| crystal | space group | system | theory | remark | electronic density of states near the Fermi level (within about 0.2 eV) [states/eV per atom] |
|---|---|---|---|---|---|
| monoclinic Ni2CuS6 | C2/m, #12 | lattice fixed to that of Ni2CuSe6 | r²SCAN+D3(BJ) | - | 0.377 |
| Pd3InSnBi | R3 | - | OFR2 | doubtful | 0.386 |